Calculations on NiAg3 [#221] with r²SCAN (remark: doubtful) yield a DOS within ~0.2 eV of E_F of 0.463 states/eV per atom and an average Fermi velocity of 5.227 10⁵ m/s.